First-principles data

formula; space group; case; method; remark; result
clean W(110) surface; -; "surface W atom (bonded to 10 W, and to Si and C of the adsorbate; 0.1 Å above the adsorbate-free surface's top heavy atom) beside the adsorbed product of the step SiMe3* → SiMe2* + Me* (earlier: SiMe3(NMe2) dissociates at its bond to NMe2), at a coverage of 0.88/nm²"; PBEsol ΔSCF on r2SCAN+rVV10 geometries; "its lab check passed, but had no case like this; the product may have lower forms"; "EB(W 4f7/2) (EF = 0, calibrated to one experimental line) 31.26 eV; XPS chemical shift of W 4f7/2 from the substrate component -0.13 eV"
adsorbed BH₃ on clean TiN(100); -; intact molecule, surface coverage 0.86 nm^-2; vdW-DF2; the same calculation in r2SCAN+rVV10 missed its lab check; adsorption energy referenced to half a gas-phase B₂H₆ molecule -1.04 eV
reaction Ru(cymene)(chd)* → Ru(cyclo[C(C(CH3)2)CHCHC(CH3)CHCH])(chd)* + H* on Ru(0001) precovered with 0.6 cymene per nm²; -; 1.59 nm² cell, chd: 1,3-cyclohexadiene, cymene: p-cymene; harmonic transition-state theory on optB88-vdW//rev-vdW-DF2; "the same calculation in rev-vdW-DF2 missed its lab check on clean surfaces' barriers; may be too fast, as any rise to the separated fragments isn't counted"; "lg(k_fwd/s⁻¹) at 200 °C 10.4; lg(k_fwd/s⁻¹) at 300 °C 10.9; lg(k_fwd/s⁻¹) at 400 °C 11.2"
alpha-quartz SiO₂; P3₂21, trigonal; complex formed by a substitutional C impurity at the Si site and a substitutional Zr impurity at the Si site, charge 0, atom: Zr with 4 O at 1.93 to 1.97 Å, part of the defect; PBEsol ΔSCF on r2SCAN geometries; such values missed their lab check, which had only other elements; Zr 3d core-level binding energy shift relative to substitutional Zr on the Si site in charge state 0 0.16 eV
gas-phase dissociative attachment (e + MoF₅(NH₂) → NH₂ + MoF₅⁻); -; -; r2SCAN-D4//ωB97X-D3(BJ); not checked against measurements; thermochemical threshold at 0 K -0.46 eV
reactant complex of the gas-phase reaction Si(CH3)3(NHSi(CH3)3) + Si(OH)(OSiH3)3 → Si(OH)(CH3)3 + Si(CH3)3(NHSi(OSiH3)3); -; "singlet; second reactant: a molecular model of a lone silanol; surface modeled: silica"; ωB97X-D3(BJ); -; "S − S(separated reactants) at 298 K and 1 bar -214.3 J/(mol K); sum of Hirshfeld atomic charges Σq over the fragment from reactant 1 0.11 e"
Si(110), with one H on each top Si atom; -; B2H6 adsorbed, 1.25 nm² cell, gas at 10 Pa; transition-state theory on HSE06-D3(BJ)//r2SCAN+rVV10; not checked against measurements; log10 of the fractional coverage of physisorbed or chemisorbed intact molecules in equilibrium with the gas at 250 °C, not counting reactions -8.5
SiCl4 adsorbed on Si-terminated NiSi2(111) precovered with 2.6 Me-amd per nm²; -; 1.54 nm² cell, Me-amd: N,N'-dimethylacetamidinate; RPBE//rev-vdW-DF2; "the same calculation in rev-vdW-DF2 missed its lab check on clean surfaces; the clean surface's cell may differ in width"; shift in adsorption energy vs. the clean surface (positive if weaker) 0.80 eV
MnP-type PdGe; -; at the r2SCAN equilibrium geometry, lattice constants ordered b < a < c; PBEsol + Boltzmann transport with a constant relaxation time; "the same calculation in r2SCAN missed its lab check on Hall coefficients for a constant mean free path; a component's sign depends on the scattering that is assumed"; "ordinary RH (B ∥ a, B → 0, 295 K) -0.417 ×10⁻¹⁰ m³/C; low-field ordinary Hall constant at 295 K for a field applied along the b direction (positive if hole-like) -2.38 ×10⁻¹⁰ m³/C; low-field ordinary RH (295 K, H ∥ c) 0.524 ×10⁻¹⁰ m³/C; orientationally averaged weak-field ordinary Hall coefficient at 295 K -0.756 ×10⁻¹⁰ m³/C"
amorphous SiO2 between TiN(001) electrodes with 1.7 more O per nm²; -; mean line of the regular Si atoms 3 to 5.5 Å from the metal in the amorphous SiO2 in a stack; LAK ΔSCF on r2SCAN geometries; "one small model of the interface; the oxide's binding energies are probably too high"; EB(Si 2p) relative to EF, calibrated to one measured peak 103.95 eV
gaseous BiCl⁺; -; doublet, cation of: bismuth monochloride; ωB97X-D3(BJ); -; Bi–Cl interatomic distance 2.313 Å
clean (0001) surface of ruthenium versus AlN(0001) with 3/4 ML of NH₂ and 1/4 ML of NH₃ bound atop the surface Al atoms; -; "initial uptake of tricarbonyl(trimethylenemethane)ruthenium after the inhibitor bis(dimethylamino)dimethylsilane (100 Pa; a full layer wherever it stays), P_prec = 10 Pa"; transition-state theory on optB88-vdW//r2SCAN+rVV10 (no better than guessing on published processes); "r2SCAN+rVV10 missed its lab check on sticking probabilities; first steps on ideal surfaces, not a film's selectivity; this approach missed its lab check on selectivity; uptake on AlN may be too low; uptake on Ru(0001) may be too high"; "orders of magnitude by which uptake on Ru(0001) is faster than on AlN at 150 °C 5.0; orders of magnitude by which uptake on Ru(0001) is faster than on AlN at 250 °C 3.7; orders of magnitude by which uptake on Ru(0001) is faster than on AlN at 350 °C 2.9"